At the SevenNet-0 (machine-learned potential) level, AgAuSe in No. 63 shows a lowest Γ-point phonon frequency excluding acoustic modes (imaginary reported as negative) of 30.32 1/cm.
At the DFT (PBE) level, alpha-lithium aluminate (+1.6% axial strain in the [1-100] direction) shows a lowest Γ-point phonon frequency excluding acoustic modes (imaginary reported as negative) of 209.6 1/cm.
According to PET-OMAD-S (machine-learned potential), Sc4AlGaN6 in No. 5 has a lowest Γ-point phonon frequency excluding acoustic modes (imaginary reported as negative) of 148.4 1/cm.
At the r2SCAN meta-GGA level, ordered GaP0.5As0.25Sb0.25 in No. 8 shows a lowest Γ-point phonon frequency excluding acoustic modes (imaginary reported as negative) of 58.27 1/cm.
At the DFT (PBE) level, ordered Zr0.75Ti0.25O2 in No. 121 shows a lowest Γ-point phonon frequency excluding acoustic modes (imaginary reported as negative) of 95.27 1/cm, an ε_∞ (isotropic average) of 5.709, a direction-averaged n(0) of 2.389 and an optical birefringence (extraordinary minus ordinary) of -0.167.
At the r2SCAN meta-GGA level, SrAuAs in No. 194 ((10-10) plane strained biaxially by -3%) (remark: doubtful: the k-mesh, or the interpolation on it, may be too coarse) shows a lowest Γ-point phonon frequency excluding acoustic modes (imaginary reported as negative) of 54.69 1/cm.
At the DFT (PBE) level, a free-standing 2D crystal of germanium diiodide shows a lowest Γ-point phonon frequency excluding acoustic modes (imaginary reported as negative) of 67.16 1/cm.
At the PBE+D3(BJ) level, ordered Mg0.5Zn0.5H2O2 in No. 10 ((100) plane strained biaxially by -1.2%) shows a lowest Γ-point phonon frequency excluding acoustic modes (imaginary reported as negative) of 147.9 1/cm, an ε_∞ (isotropic average) of 2.992 and a direction-averaged n(0) of 1.730.
At the DFT (PBE) level, cubic rubidium hexafluorosilicate (+0.5% axial strain in the [001] direction) shows a lowest Γ-point phonon frequency excluding acoustic modes (imaginary reported as negative) of 50.69 1/cm, an ε_∞ (isotropic average) of 1.876, a direction-averaged n(0) of 1.370 and an optical birefringence (extraordinary minus ordinary) of 0.000. Experimentally, unstrained Rb2SiF6 (Fm-3m) has a refractive index of 1.3534 (at 589 nm).
At the PET-OMAD-S (machine-learned potential) level, BeCd2Se2Te in No. 156 shows a lowest Γ-point phonon frequency excluding acoustic modes (imaginary reported as negative) of 31.22 1/cm.
At the PBEsol+U level, ordered Cd0.5Zn0.5S in No. 115 shows a lowest Γ-point phonon frequency excluding acoustic modes (imaginary reported as negative) of 69.45 1/cm.
At the PET-OMAD-S (machine-learned potential) level, ordered Cd0.25Hg0.75S0.25Te0.75 in No. 25 (+2.25% axial strain in the [100] direction) shows a lowest Γ-point phonon frequency excluding acoustic modes (imaginary reported as negative) of 17.62 1/cm.
According to PET-MAD-S 1.6 (machine-learned potential), GaAlBSb3 in No. 156 has a lowest Γ-point phonon frequency excluding acoustic modes (imaginary reported as negative) of 33.30 1/cm.
At the SevenNet-l3i5 (machine-learned potential) level, GeSb2O6 in No. 146 shows a lowest Γ-point phonon frequency excluding acoustic modes (imaginary reported as negative) of 95.76 1/cm.
At the DFT (PBE) level, ordered Mg0.5Cd0.5S in No. 166 ((0001) plane strained biaxially by -0.75%) shows a lowest Γ-point phonon frequency excluding acoustic modes (imaginary reported as negative) of 108.5 1/cm, an ε_∞ (isotropic average) of 6.873 and a direction-averaged n(0) of 2.622.
At the DFT-LDA level, h-BN-type magnesium oxide shows a lowest Γ-point phonon frequency excluding acoustic modes (imaginary reported as negative) of 294.6 1/cm.
According to DFT (PBE), C15 LaNi2 in Fd-3m (-3% biaxial strain in the (001) plane) has a lowest Γ-point phonon frequency excluding acoustic modes (imaginary reported as negative) of 93.99 1/cm.
According to PBE+D3(BJ), a free-standing 2D crystal of bismuth telluride (biaxially strained in plane by +2%) has a lowest Γ-point phonon frequency excluding acoustic modes (imaginary reported as negative) of 40.04 1/cm.
According to DFT (PBE), NaCl-type strontium telluride ((001) plane strained biaxially by -0.8%) has a lowest Γ-point phonon frequency excluding acoustic modes (imaginary reported as negative) of 109.8 1/cm.
According to LCBOP (force field), a free-standing 2D crystal of carbon (uniaxial ΔL/L_0 = +4.8% along the in-plane direction orthogonal to a shortest lattice vector) has a lowest Γ-point phonon frequency excluding acoustic modes (imaginary reported as negative) of 831.3 1/cm.
According to r2SCAN meta-GGA, BaAl2HfO6 in No. 155 (at the lattice parameters of BaAl2TiO6) has a lowest Γ-point phonon frequency excluding acoustic modes (imaginary reported as negative) of -242.0 1/cm.
At the MACE-MPA-0 (machine-learned potential) level, InSc3O6 in Cm shows a lowest Γ-point phonon frequency excluding acoustic modes (imaginary reported as negative) of 65.56 1/cm.
According to DFT (PBEsol), zinc germanium nitride in No. 160 (-1% axial strain in the [0001] direction) has a lowest Γ-point phonon frequency excluding acoustic modes (imaginary reported as negative) of 119.7 1/cm.
According to DFT (PBE), CsAu3AsCl in No. 156 has a lowest Γ-point phonon frequency excluding acoustic modes (imaginary reported as negative) of 10.74 1/cm.
At the Tersoff (force field) level, zinc blende Si0.5Ge0.5 in No. 216 ((001) plane strained biaxially by -2.25%) shows a lowest Γ-point phonon frequency excluding acoustic modes (imaginary reported as negative) of 447.8 1/cm.
According to PET-OMAD-S (machine-learned potential), In3AlNSb3 in No. 25 has a lowest Γ-point phonon frequency excluding acoustic modes (imaginary reported as negative) of 33.62 1/cm.
At the PET-MAD-S 1.6 (machine-learned potential) level, LiFeP in No. 129 shows a lowest Γ-point phonon frequency excluding acoustic modes (imaginary reported as negative) of 248.4 1/cm.
At the r2SCAN meta-GGA level, Sc5InN6 in No. 10 (-1% axial strain in the [010] direction) shows a lowest Γ-point phonon frequency excluding acoustic modes (imaginary reported as negative) of 131.4 1/cm.
According to PET-OMat-S (machine-learned potential), Ge3Si in P3m1 (+2.25% shear strain between [0001] and [11-20]) has a lowest Γ-point phonon frequency excluding acoustic modes (imaginary reported as negative) of 63.25 1/cm.
According to SevenNet-0 (machine-learned potential), HgPtF6 in No. 166 (remark: doubtful: it relaxed to a cell whose proportions differ from the given one's by over 8%) has a lowest Γ-point phonon frequency excluding acoustic modes (imaginary reported as negative) of -42.07 1/cm.
According to r2SCAN+D3(BJ), sulfur in No. 154 has a lowest Γ-point phonon frequency excluding acoustic modes (imaginary reported as negative) of 122.7 1/cm.
According to PBE+D3(BJ), copper aluminum oxide in No. 123 has a lowest Γ-point phonon frequency excluding acoustic modes (imaginary reported as negative) of -336.6 1/cm.